First-principles data

compound; symmetry; case; theory; cell volume per atom [Å³ per atom]
Al2GaP3; I-4m2; +2% biaxial strain in the (100) plane; DFT-PBEsol; 21